DFT results

With DFT (LDA), we obtain for Rh₆NbHf (space group P4/mmm) an electronic DOS in a window of about ±0.4 eV centered on the Fermi energy of 0.775 states/eV per atom.

With DFT (r2SCAN), we obtain for the neutral point defect Niᵢ in NiAgTe₂ (space group R3̄m) (28-atom simulation cell) an electronic DOS in a window of about ±0.4 eV centered on the Fermi energy of 0.547 states/eV per atom.

Calculations on Al₂MnV (space group P4/mmm) with BLYP yield an electronic DOS in a window of about ±0.4 eV centered on the Fermi energy of 0.707 states/eV per atom, a spin polarisation of the electronic states near the Fermi level of -5.02 % and a highest spin moment of any atom of 2.410 μ_B.

Calculations on a neutral Se vacancy (4-fold site) in CrRh2Se4 (space group P-1) (28-atom cell) with DFT-PBEsol yield an electronic DOS in a window of about ±0.4 eV centered on the Fermi energy of 0.580 states/eV per atom, a spin polarisation of the electronic states near the Fermi level of 3.82 %, a total spin moment per cell of 0.177 μ_B and a highest spin moment of any atom of 2.771 μ_B.